Ca3WO6(010)/La2Si2O7(011) heterostructure
functional: r²SCAN+rVV10 with HSE06 band edges
valence band lineup (Ca3WO6 measured from La2Si2O7): 0.576 eV
conduction band lineup (Ca3WO6 measured from La2Si2O7): -1.75 eV

YGe(010) deposited on NaBr(110)
functional: r²SCAN+rVV10
shortest distance across the interface: 3.03 Å
potential step due to the interface dipole: 0.622 eV

RbF(100) deposited on ZrOS(100)
functional: r²SCAN+rVV10
ideal work of separation: 1.24 J/m2
shortest distance across the interface: 2.08 Å
potential step due to the interface dipole: -1.99 eV

V2B3(010) deposited on MgO(100), fit 2
functional: r²SCAN+rVV10
shortest distance across the interface: 2.37 Å
potential step due to the interface dipole: 2.33 eV

Cd3Te2Se (#9)
functional: r²SCAN+rVV10
volume: 32.4 A^3/atom

Pt(111) deposited on trigonal SiO2(01-11)
functional: r²SCAN+rVV10
shortest distance across the interface: 2.16 Å
potential step due to the interface dipole: 0.105 eV

CdTe(110) deposited on Sr4P2O(001)
functional: r²SCAN+rVV10
ideal work of separation: 0.536 J/m2
shortest distance across the interface: 2.61 Å
potential step due to the interface dipole: 1.39 eV

β-Ga2O3/β-(Al0.625Ga0.375)2O3 heterojunction, coherently strained to (010)-oriented β-Ga2O3
functional: a dielectric-dependent hybrid with spin–orbit coupling
remark: this method failed a lab check: barrier for holes
valence band lineup (β-Ga2O3 measured from β-(Al0.625Ga0.375)2O3): 0.0565 eV

CaY6Te8 (#225)
functional: r²SCAN+rVV10
first-step magnesium uptake by weight of starting material: 3.0 %

body-centered cubic W(100) deposited on TiB2(10-12), fit 4
functional: r²SCAN+rVV10
ideal work of separation: 6.24 J/m2
shortest distance across the interface: 2.33 Å
work function difference (W minus TiB2): 0.987 eV

MoSSe monolayer (Se side down)/VN(100) interface
functional: r²SCAN+rVV10 with HSE06 band edges
remark: this method failed a lab check: a barrier's change between two contacts, against spectra
electron barrier height: 0.436 eV
hole barrier height: 1.51 eV

Zr3Te (I-4)
functional: DFT (r2SCAN)
net spin moment: 0.00 μB/atom

Cmcm CaAg(001) on F-43m BAs(110)
functional: r²SCAN+rVV10
remark: this method failed a lab check: work of separation
ideal work of separation: 1.61 J/m2

a-HfSiO4/GaN interface
functional: r²SCAN with hybrid band edges
remark: a learned potential made the glass; this method failed a lab check: barrier for electrons
electron tunneling barrier: 2.92 eV

BiOCl(001)/ZnAl2O4(100) heterostructure
functional: r²SCAN+rVV10 with HSE06 band edges
valence band lineup (BiOCl measured from ZnAl2O4): 0.455 eV
conduction band lineup (BiOCl measured from ZnAl2O4): -2.22 eV

Mg/BP(110) interface
functional: r²SCAN with HSE06 band edges
remark: this method failed a lab check: a barrier's change between two contacts on one III–V crystal; this method failed a lab check: a barrier's change between two nitrides or other such compounds on Si or Ge
electron barrier height: 1.41 eV
hole barrier height: 0.540 eV

YHf2Ga9 (#123)
functional: DFT (r2SCAN)
G-modulus: 39 GPa
E-modulus: 103 GPa

NaCl(100) deposited on RbYS2(10-11)
functional: r²SCAN+rVV10
ideal work of separation: 0.235 J/m2
shortest distance across the interface: 2.74 Å
potential step due to the interface dipole: 0.512 eV

film of TiTe2(0001) on NaH(100)
functional: r²SCAN+rVV10 with HSE06 band edges
remark: this method failed a lab check: a barrier's change between two metals on one substrate
electron barrier height: 4.38 eV
hole barrier height: 0.513 eV

WSe2 monolayer/TaC(100) interface
functional: r²SCAN+rVV10 with HSE06 band edges
remark: this method failed a lab check: a barrier's change between two contacts, against spectra
electron barrier height: 0.340 eV
hole barrier height: 1.41 eV

Fm-3m CaF2(110) on Pm-3m LaAlO3(110), fit 2
functional: r²SCAN+rVV10 with HSE06 band edges
valence band lineup (CaF2 measured from LaAlO3): -3.53 eV
conduction band lineup (CaF2 measured from LaAlO3): 1.09 eV

Fm-3m BaSe(100) on I4/mmm Sr4P2O(001), fit 2
functional: r²SCAN+rVV10
ideal work of separation: 0.464 J/m2
shortest distance across the interface: 3.07 Å
potential step due to the interface dipole: -0.118 eV

Pm-3m ScPt3(100) on Fm-3m MgO(100)
functional: r²SCAN+rVV10 with HSE06 band edges
remark: this method failed a lab check: a barrier's change between two metals on one substrate
electron barrier height: 4.23 eV
hole barrier height: 2.47 eV

NaBr(100)/AlSb(100) heterostructure, fit 2
functional: r²SCAN+rVV10 with HSE06 band edges
valence band lineup (NaBr measured from AlSb): -2.63 eV
conduction band lineup (NaBr measured from AlSb): 1.15 eV

P42/ncm AuBr(001) on Pbam PbZrO3(001)
functional: r²SCAN+rVV10
ideal work of separation: 0.335 J/m2
shortest distance across the interface: 3.02 Å
potential step due to the interface dipole: -0.234 eV

CrB-type tantalum monoboride
functional: DFT (r2SCAN)
density ρ: 14.19 g cm⁻³
ΔE vs. competing phases: -69 meV per atom
E_coh: 7.91 eV per atom
electronic DOS g(EF): 0.20 per eV per atom
experiment: density = 14.2 g/cm³ (orthorhombic, 298 K)

Li2ZrF6(10-10) deposited on AlF3(10-14), fit 2
functional: r²SCAN+rVV10
ideal work of separation: 0.845 J/m2
shortest distance across the interface: 1.72 Å
potential step due to the interface dipole: -4.12 eV

BaF2(111) deposited on Zn2SiO4(12-3-1), fit 2
functional: r²SCAN+rVV10
ideal work of separation: 0.826 J/m2
shortest distance across the interface: 1.95 Å
potential step due to the interface dipole: -1.10 eV

Zr2InN(0001) deposited on KTaO3(110), fit 2
functional: r²SCAN+rVV10
remark: this method failed a lab check: work of separation
ideal work of separation: 2.50 J/m2

film of Pt(100) on LiF(100)
functional: r²SCAN+rVV10 with HSE06 band edges
remark: this method failed a lab check: a barrier's change between two metals on one substrate
electron barrier height: 7.07 eV
hole barrier height: 4.78 eV

V2Be3Si (#194)
functional: DFT (r2SCAN)
bulk modulus B0: 186 GPa

Ta3NiB5 (#189)
functional: DFT (r2SCAN)
volume: 9.8 A^3/atom